Calculated properties

Crystal  Symmetry  System  Functional  IP [eV]
tetragonal BaGaAlTe<sub>4</sub>  P4/nbm, #125  (210) slab, top layer BaTe (out of BaGaAlTe<sub>2</sub>), then Te, GaAlTe (out of BaGaAlTe<sub>2</sub>) and Te, from the bulk band edges  hybrid DFT (HSE06)  4.7
HP2-SiS<sub>2</sub>  -  (10-1) slab, top layer Si, then 4 S, from the bulk band edges  hybrid DFT (HSE06)  7.7